DFT results

| Formula | System | Theory | Remark | Result |
|---|---|---|---|---|
| vacuum-separated Hf0.5Zr0.5O2 (110) slab containing 8 cation layers and constructed from the monoclinic structure (space group P21/c) | alternating Hf/Zr planes, (1×2) surface cell, no adsorbates | r2SCAN+rVV10 | not checked against measurements | average M–O_2c bond length at the higher-vacuum-level surface 1.98 Å; mean QTAIM charge of O coordinated by 2 cations at the surface with the higher vacuum level -1.25 e; average M–O_3c bond length at the higher-vacuum-level surface 2.11 Å; mean QTAIM charge of O coordinated by 3 cations at the surface with the higher vacuum level -1.31 e |
| amorphous In-Ga-Zn oxide (In:Ga:Zn = 3:1:2) | O atom (bonded to 3 In and 1 Zn; 2.89 Å from the defect) at an O vacancy holding one H (charge -1; as H on metal; the missing O was bonded to 3 In; nearest metals In at 1.5 Å, In at 2.2 Å, Ga at 2.5 Å, In at 2.7 Å and In at 3.5 Å) | HSE06 on r2SCAN geometries | such values missed their lab check; a learned potential made the glass; it may ionize in a larger cell; metals trap two of the electrons, and in HSE06 such forms are almost never as stable as charge +1; includes a lasting rearrangement of the glass | C_Q (e²qQ/h) of ¹⁷O 2.01 MHz |